DFT results

PBEsol gives Si at the Bi position (Si_Bi) in hexagonal Au2SnBi (P-6m2) (1 in 8) a density of states within about 0.4 eV of the Fermi level of 0.409 states/eV per atom.

r2SCAN+SOC predicts that rock-salt ZrN has a density of states within about 0.4 eV of the Fermi level of 0.314 states/eV per atom.

LDA predicts that a neutral Al vacancy (V_Al) (12-fold site) in tetragonal YPdAl5 (P4/mmm) (28-atom cell) has a density of states within about 0.4 eV of the Fermi level of 0.292 states/eV per atom.

mBEEF predicts that a neutral Te vacancy (next to 3 Pt) in TiPtTe4 (P-3m1) (24-atom cell) has a density of states within about 0.4 eV of the Fermi level of 0.512 states/eV per atom.

AM05 predicts that tetragonal LaCo2BP (I4mm) has a density of states within about 0.4 eV of the Fermi level of 0.632 states/eV per atom.

PBEsol predicts that a neutral H interstitial in Ta4CN (C2/m) (36-atom cell) has a density of states within about 0.4 eV of the Fermi level of 0.356 states/eV per atom.

PBEsol predicts that Fe at the Ga position (Fe_Ga) in Cr2GaC MAX phase (1 in 8) has a density of states within about 0.4 eV of the Fermi level of 0.857 states/eV per atom, a spin polarisation near the Fermi level of -1.90 %, a net spin moment of the cell of 3.493 μB and a largest spin moment on one atom of 2.651 μB.

HSE06 predicts that a neutral Nb vacancy (V_Nb) in tetragonal NbCuAl (I4mm) (27-atom cell) has a density of states within about 0.4 eV of the Fermi level of 0.313 states/eV per atom.

HSE06 predicts that Mg2La3Ga9 (C2/m) has a density of states within about 0.4 eV of the Fermi level of 0.289 states/eV per atom.

HSE06 predicts that Al at the Ga position (Al_Ga) in tetragonal LaY3Ga4 (P4/mmm) (1 in 16) has a density of states within about 0.4 eV of the Fermi level of 0.371 states/eV per atom.

r2SCAN+SOC predicts that low-temperature triclinic IrTe2 has a density of states within about 0.4 eV of the Fermi level of 0.380 states/eV per atom.

PBEsol gives W substituting for Ir in L12 TiIr3 (Pm-3m) (4.17% W) a density of states within about 0.4 eV of the Fermi level of 0.719 states/eV per atom.

TM gives P at the S position (P_S) in trigonal Ti3AgS6 (P-31c) (1 in 24) a density of states within about 0.4 eV of the Fermi level of 0.397 states/eV per atom.

HSE06 predicts that Ni5Si (Pmmn) has a density of states within about 0.4 eV of the Fermi level of 0.288 states/eV per atom, a spin polarisation near the Fermi level of -23.60 % and a largest spin moment on one atom of 0.791 μB.

PBEsol+U gives MoRh2Al (P4/mmm) a density of states within about 0.4 eV of the Fermi level of 0.372 states/eV per atom.

PBEsol predicts that orthorhombic Ca2IrPd3Ga4 (C222) has a density of states within about 0.4 eV of the Fermi level of 0.429 states/eV per atom.